DFT results

* amorphous In-Ga-O with In:Ga = 1:2, O atom (bonded to 1 In and 3 Ga; 2.87 Å from the defect) at an O vacancy holding one H (charge -1; as H on metal; the missing O was bonded to 1 In and 2 Ga; nearest metals Ga at 1.7 Å, Ga at 1.9 Å, In at 2.2 Å, In at 3.2 Å and Ga at 3.5 Å): r2SCAN meta-GGA (remark: such values missed their lab check; a learned potential made the glass; the structure isn't a minimum in HSE06; metals trap two of the electrons, and in HSE06 such forms are almost never as stable as charge +1) nuclear quadrupole coupling constant C_Q of ¹⁷O -1.27 MHz, EFG tensor asymmetry 0.50
* amorphous In-Ga-O with In:Ga = 2:1, O atom (neighbours Ga at 1.81 Å (which has 4 O), Ga at 1.90 Å (4 O), In at 2.13 Å (6 O); 3.4 Å from the defect) at an O vacancy (charge 0; the missing O was bonded to 1 In and 2 Ga; nearest metals In at 1.5 Å, Ga at 1.9 Å, In at 3.2 Å, Ga at 3.2 Å and Ga at 3.4 Å): LAK on r²SCAN geometries (remark: such values missed their lab check; a learned potential made the glass; includes a lasting rearrangement of the glass) nuclear quadrupole coupling constant C_Q of ¹⁷O 5.04 MHz, EFG tensor asymmetry 0.65